First-principles data

r2SCAN on r2SCAN+rVV10 geometries predicts that a surface Hf atom (bonded to 4 O and 2 F, and to Cl of the adsorbate; 1.0 Å below the adsorbate-free surface's top heavy atom) beside intact adsorbed ZrCl4 on fluorinated m-HfO2(001) with 7.6 bridging F/nm² (θ = 0.95 nm⁻²) (remark: one of several forms of this termination; the surface is metastable, as it has a lower form) has a net Bader charge of the hafnium atom in the ground state of 2.65 e and a Bader charge of Hf with the core hole (hole charge included) of 2.80 e.